DFT results

trigonal GaIn3Se2S2 (P3m1) was studied in HSE06@PBE, where its calculated lowest direct bandgap equals 1.302 eV.
Within DFT (LDA), rhombohedral GaP (gallium(III) phosphide) (R-3m) (ε_biax = -2.4% in the (10-10) plane) (remark: doubtful) is found to have an electron effective mass m* of 0.24 mₑ. Experiment gives GaP (F-43m) an electron mass of 0.25 m_e (n-type, cyclotron mass, B along [100], pulsed-field cyclotron resonance).